Simulation summary

Task: estimate the PBEsol + transition-state theory with r2SCAN vibrations result for titanium disilicide (space group #70) (Si-rich by 0.2 at.%, a < b < c) (remark: the same calculation in r2SCAN missed its lab check on diffusion in compounds; leaves out a mechanism that could be faster; a lower path may exist).
Answer: local Arrhenius slope at 300 °C, as an activation energy, of the net-transport (not tracer) diffusivity of Ti in the a direction 4.48 eV, lg D of Ti parallel to a at 100 °C, mass-transport diffusivity rather than tracer diffusivity, D in cm² s⁻¹ -63.0, lg D of Ti parallel to a at 300 °C, mass-transport diffusivity rather than tracer diffusivity, D in cm² s⁻¹ -41.9 and lg D of Ti parallel to a at 400 °C, mass-transport diffusivity rather than tracer diffusivity, D in cm² s⁻¹ -36.1

Task: estimate the PBEsol + transition-state theory with r2SCAN vibrations result for titanium trialuminide (space group #139) (stoichiometric composition, Strukturbericht D0_22) (remark: the same calculation in r2SCAN missed its lab check on diffusion in compounds).
Answer: E_a of Ti net-transport diffusivity (not tracer) at 300 °C, ⊥ c 4.19 eV, common logarithm of the basal-plane net-transport diffusivity (not the tracer value) of titanium in cm²/s at 100 °C -56.6, common logarithm of the basal-plane net-transport diffusivity (not the tracer value) of titanium in cm²/s at 300 °C -36.8 and common logarithm of the basal-plane net-transport diffusivity (not the tracer value) of titanium in cm²/s at 400 °C -31.4